Calculated properties

DFT (LDA) gives a two-dimensional (2D) nanosheet of 1T-Ta2CS2 (3 layers) a WF of 5.61 eV.
r2SCAN+rVV10 predicts that Sc substituting for W in MoWS2Se2 (Pmn2_1) (1 in 4) (remark: doubtful: the moment doesn't fit the electron count, so bands are partly filled on this k-mesh) has a total spin magnetic moment of the cell of 2.062 Bohr magnetons and a maximum site-projected spin moment of 0.336 Bohr magnetons.
DFT-HSE06 gives the (11-20) face of CuRh3 (R-3m) (6.7 Å film) a density of states within about 0.2 eV of the Fermi energy of 0.774 states/eV per atom.
DFT-PBEsol predicts that Mn substituting for Ta in TaP (I4_1md) (5.56% Mn) (remark: doubtful: the moment doesn't fit the electron count, so bands are partly filled on this k-mesh) has a total spin magnetic moment of the cell of 1.32 Bohr magnetons and a maximum site-projected spin moment of 1.345 Bohr magnetons.